{"compound": "Si2H6* → SiH3SiH2* + H* on Mo(110) precovered with 8.0 O/nm²", "system": "lateral cell area: 1.12 nm²", "method": "optB88-vdW//rev-vdW-DF2", "remark": "the same calculation in rev-vdW-DF2 missed its lab check on clean surfaces' barriers; the layer rearranges into a higher form than its reference, and a lower one may exist; an adsorbate has partly split; an adsorbed state may be short-lived; it may split as it lands", "barrier height from the adsorbed reactant to the transition state [eV]": 0.06}
{"compound": "H-elimination step cyclo[C(CH3)CH2CH2CH2CH]* → cyclo[C(CH3)CH2CH2CHCH]* + H* on an Ru(0001) slab", "method": "r2SCAN+rVV10//rev-vdW-DF2", "remark": "the same calculation in rev-vdW-DF2 missed its lab check", "barrier height from the adsorbed reactant to the transition state [eV]": 0.29, "apparent activation energy relative to the gas-phase reactant [eV]": -1.60}